harmonic transition-state theory on RPBE//rev-vdW-DF2 predicts that the decomposition of surface-bound H2O to surface-bound OH and hydrogen adatom on Ru(0001) has a log10(kf/s⁻¹) at 200 °C of 4.7, a log10(kf/s⁻¹) at 300 °C of 6.0, a log10(kf/s⁻¹) at 400 °C of 6.9, a log10 of the reverse rate constant in s⁻¹ at 300 °C, per site at unit coverages of 3.8 and a base-10 logarithm of the reactive sticking coefficient at 300 °C of -7.8.

harmonic transition-state theory on RPBE//rev-vdW-DF2 gives the reaction Mo(acac)2* + O* → Mo(acac)* + CH3C(O)2CHC(CH3)O* on Mo(110) (acac: acetylacetonate) (remark: the saddle has no imaginary mode on a rigid slab; the saddle is only one stage's, and another may be higher; DFT didn't follow the whole path) a log10 of the site-normalized forward rate constant in s⁻¹ at unit coverages, 200 °C of -18.5, a log10 of the site-normalized forward rate constant in s⁻¹ at unit coverages, 300 °C of -13.2, a log10 of the site-normalized forward rate constant in s⁻¹ at unit coverages, 400 °C of -9.6 and a log10 of the reverse rate constant in s⁻¹ at 300 °C, per site at unit coverages of -2.7.